Computed values

[B3LYP-D4/C-PCM with no outer waters] aqueous [Zr(C4H3O6)(OH)2(H2O)2]⁻ ion, distorted pentagonal bipyramidal, singlet, ligand bound by 1 alcohol O, 1 alcohol OH and 1 carboxyl O, protonated at coordinated alcohol O; ligand, in any protonation state: L-tartrate: highest harmonic vibrational frequency = 3836 cm^-1
[B3LYP-D4/C-PCM with no outer waters] dication [Rh(C5H7O2)(H2O)4]²⁺ in water, octahedral, singlet, ligand bound by 2 carbonyl O; ligand, in any protonation state: acetylacetonate: highest harmonic vibrational frequency = 3776 cm^-1
[B3LYP-D4/C-PCM with no outer waters] aqueous [B(C6H5O7)(OH)]⁻ ion, tetrahedral, singlet, ligand bound by 1 alcohol O and 2 carboxyl O, protonated at carboxyl O; ligand, in any protonation state: citrate: highest harmonic vibrational frequency = 3823 cm^-1
[B3LYP-D4/C-PCM with no outer waters] aqueous [Mg(C2H4NO2)(OH)(H2O)3], octahedral, singlet, ligand bound by 1 amine N and 1 carboxyl O; ligand, in any protonation state: glycinate: highest harmonic vibrational frequency = 3840 cm^-1
[B3LYP-D4/C-PCM with no outer waters] [Pt(C2HO4)(H2O)3]+ in water, square planar, singlet, ligand bound by 1 carboxyl O, protonated at carboxyl O; ligand, in any protonation state: oxalate: highest harmonic vibrational frequency = 3757 cm^-1
[B3LYP-D4/C-PCM with no outer waters] aqueous [Si(C9H6NO)(OH)4]⁻ ion, trigonal bipyramidal, singlet, ligand bound by 1 phenolic O; ligand, in any protonation state: 8-hydroxyquinolinate: highest harmonic vibrational frequency = 3826 cm^-1
[B3LYP-D4/C-PCM with no outer waters] aqueous [GaF3(OH)(H2O)]⁻, trigonal bipyramidal, singlet: highest harmonic vibrational frequency = 3824 cm^-1
[B3LYP-D4/C-PCM with no outer waters] [CuI2(H2O)3](aq), square pyramidal, doublet: highest harmonic vibrational frequency = 3832 cm^-1
[B3LYP-D4/C-PCM with no outer waters] dication [La(HSO4)(H2O)7]²⁺ in water, square antiprismatic, singlet, ligand bound by 1 sulfuryl O, protonated at sulfuryl O; ligand, in any protonation state: sulfate: highest harmonic vibrational frequency = 3840 cm^-1
[B3LYP-D4/C-PCM with no outer waters] [Co(H2PO4)2(H2O)4]+ in water, octahedral, singlet, ligand bound by 2 phosphoryl O, protonated at phosphoryl O ×4; ligand, in any protonation state: phosphate: highest harmonic vibrational frequency = 3772 cm^-1
[B3LYP-D4/C-PCM with no outer waters] aqueous [Cr(HSO4)(H2O)5]²⁺, octahedral, quartet, ligand bound by 1 sulfuryl O, protonated at sulfuryl O; ligand, in any protonation state: sulfate: highest harmonic vibrational frequency = 3783 cm^-1
[B3LYP-D4/C-PCM with no outer waters] [Y(C3H2O4)(OH)(H2O)4](aq), pentagonal bipyramidal, singlet, ligand bound by 2 carboxyl O; ligand, in any protonation state: malonate: highest harmonic vibrational frequency = 3897 cm^-1
[B3LYP-D4/C-PCM with no outer waters] [Mn(C4H5O6)(H2O)4]+ in water, octahedral, sextet, ligand bound by 1 alcohol OH and 1 carboxyl O, protonated at alcohol O, carboxyl O and coordinated alcohol O; ligand, in any protonation state: L-tartrate: highest harmonic vibrational frequency = 3832 cm^-1